{"formula": "K3Br2ClF6", "sg": "C2/m", "xc": "LDA", "remark": "doubtful: it includes the strain energy of another functional's geometry", "energy relative to the composition-weighted average of KClF2 and KBrF2 in their C2/m forms [meV/atom]": 1.629}